DFT results

Task: estimate the DFT-r2SCAN result for RuNiAl2 in P4/mmm.
Answer: density of states within about 0.4 eV of the Fermi energy 0.246 states/eV per atom

Q: What does DFT-r2SCAN give for P_As in Cu3AsS2Se2 in Fmm2 (1 in 4)?
A: The density of states within about 0.4 eV of the Fermi energy is 0.241 states/eV per atom.

Task: estimate the DFT (LDA) result for Al_In in ScIn2Hf4N7 in C2/m (1 in 4).
Answer: density of states within about 0.4 eV of the Fermi energy 0.167 states/eV per atom

Q: What does DFT (LDA) give for Pd_Pb in PbO2 in Pnma (1 in 8) (remark: doubtful: the average over energy may be far from the value at the Fermi level itself, and can even change the other way)?
A: The density of states within about 0.4 eV of the Fermi energy is 0.325 states/eV per atom.

Task: estimate the HISS result for Cu_Al⁰ (8-fold site) in SrCu2Al3 in Cmcm (24-atom cell).
Answer: density of states within about 0.4 eV of the Fermi energy 0.258 states/eV per atom

Q: What does r2SCAN+SOC give for Zr substituting for Ti in Ti2Rh6B in Fm-3m (1 in 8)?
A: The density of states within about 0.4 eV of the Fermi energy is 0.537 states/eV per atom.

Q: What does optB88-vdW give for FeNiGe4 in Cmmm?
A: The density of states within about 0.4 eV of the Fermi energy is 0.369 states/eV per atom, the spin polarization P close to the Fermi level is 10.57 % and the maximum local spin moment is 0.857 μB.

Q: What does DFT-r2SCAN give for Ga_Si (next to 3 Ni and 6 Ti) in TiNiSi in P-62m (1 in 9)?
A: The density of states within about 0.4 eV of the Fermi energy is 0.624 states/eV per atom.

Q: What does MS-PBEl give for V_Cu⁰ (14-fold site) in CoNi3Cu2Al6 in Amm2 (24-atom cell)?
A: The density of states within about 0.4 eV of the Fermi energy is 0.409 states/eV per atom.

Q: What does DFT-HSE06 give for La4Hf3 in I4/mmm?
A: The density of states within about 0.4 eV of the Fermi energy is 1.049 states/eV per atom.

Task: estimate the DFT-r2SCAN result for a neutral Rh-on-Si antisite in CaRhNiSi2 in I-4m2 (25-atom cell).
Answer: density of states within about 0.4 eV of the Fermi energy 0.503 states/eV per atom

Q: What does r2SCAN+D3(BJ) give for Sc5Ti3N8 in R-3m?
A: The density of states within about 0.4 eV of the Fermi energy is 0.252 states/eV per atom.

Task: estimate the DFT-HSE06 result for Al substituting for Zn in LaPt2ZnSi in P4/nmm (12.5% Al).
Answer: density of states within about 0.4 eV of the Fermi energy 0.552 states/eV per atom

Task: estimate the DFT-r2SCAN result for ZrTa5Ru6 in P2/m.
Answer: density of states within about 0.4 eV of the Fermi energy 0.638 states/eV per atom

Q: What does HSE12s give for HfZrGa6 in P4/mmm?
A: The density of states within about 0.4 eV of the Fermi energy is 0.343 states/eV per atom.

Task: estimate the r2SCAN+SOC result for Al_Zr⁰ in ZrTa2Al4 in I4/mmm (28-atom cell).
Answer: density of states within about 0.4 eV of the Fermi energy 0.389 states/eV per atom

Q: What does DFT-HSE06 give for SrMgZnGa2 in I-4m2?
A: The density of states within about 0.4 eV of the Fermi energy is 0.365 states/eV per atom.

Q: What does optB88-vdW give for O substituting for S in TaS2 in R-3m (3.12% O) (remark: doubtful: a reported test of magnetic order or of stability may not show what is said of it)?
A: The density of states within about 0.4 eV of the Fermi energy is 0.365 states/eV per atom.

Q: What does DFT-PBEsol give for Nb2Pd2Pt in Cmcm?
A: The density of states within about 0.4 eV of the Fermi energy is 0.717 states/eV per atom and the energy of mixing ΔE_mix (reference states: Nb2Pt3 and Nb2Pd3, both in space group I4/mmm) is 16.49 meV atom⁻¹.

Task: estimate the DFT-PBEsol result for a neutral O vacancy in Y4Ga2O in I4/mmm (35-atom cell).
Answer: density of states within about 0.4 eV of the Fermi energy 0.612 states/eV per atom

Task: estimate the DFT-PBEsol result for Al_Hf⁰ in Hf3RhCoCuAl3 in P-6 (27-atom cell).
Answer: density of states within about 0.4 eV of the Fermi energy 0.454 states/eV per atom

Q: What does DFT-r2SCAN give for Li_Cu (next to 3 Ag and 9 Cu) in Co2AgCu in P3m1 (16.7% Li)?
A: The density of states within about 0.4 eV of the Fermi energy is 0.632 states/eV per atom, the spin polarization P close to the Fermi level is -57.87 %, the net spin magnetisation per cell is 21.86 μB and the maximum local spin moment is 2.031 μB.

Task: estimate the DFT-r2SCAN result for Sc2AsSe in P4/mmm.
Answer: density of states within about 0.4 eV of the Fermi energy 0.382 states/eV per atom

Q: What does GFN1-xTB (tight binding) give for N substituting for S (6-fold site) in Nb3S4 in P63/m (1 in 16)?
A: The density of states within about 0.4 eV of the Fermi energy is 0.947 states/eV per atom.

Q: What does r2SCAN+SOC give for Y_Pt⁰ (next to 3 Ga, 1 Pd, 3 Pt and 4 Y) in Y2Pt3PdGa2 in P3m1 (32-atom cell)?
A: The density of states within about 0.4 eV of the Fermi energy is 0.464 states/eV per atom.

Task: estimate the DFT (LDA) result for Mg4Pd3 in R-3 (remark: doubtful).
Answer: density of states within about 0.4 eV of the Fermi energy 0.390 states/eV per atom

Q: What does DFT-HSE06 give for a neutral Cu vacancy in BaCuGa3 in I4mm (25-atom cell)?
A: The density of states within about 0.4 eV of the Fermi energy is 0.365 states/eV per atom.

Task: estimate the DFT-r2SCAN result for V_Nb⁰ (site 2 of 2) in Nb4AlGeC2 in P-6m2 (32-atom cell).
Answer: density of states within about 0.4 eV of the Fermi energy 0.445 states/eV per atom

Q: What does AM05 give for PtGaSi in F-43m?
A: The density of states within about 0.4 eV of the Fermi energy is 0.312 states/eV per atom.

Q: What does rev-vdW-DF2 give for Au_Pd in PdNi3GeSi3 in R3 (1 in 4)?
A: The density of states within about 0.4 eV of the Fermi energy is 0.421 states/eV per atom.

Q: What does DFT-PBEsol give for V_Sc⁰ (13-fold site) in Sc5Pd4Ge6 in C2/m (30-atom cell)?
A: The density of states within about 0.4 eV of the Fermi energy is 0.430 states/eV per atom.

Task: estimate the DFT-PBEsol result for V_Co⁰ (next to 5 Co, 4 Mn and 3 Ni) in Mn2Fe3Co4Ni3 in Cm (36-atom cell) (remark: doubtful: the cells may be in different spin or electronic states, so their differences needn't come from the stated change).
Answer: density of states within about 0.4 eV of the Fermi energy 1.366 states/eV per atom, spin polarization P close to the Fermi level -8.08 %, net spin magnetisation per cell 38.51 μB and maximum local spin moment 2.353 μB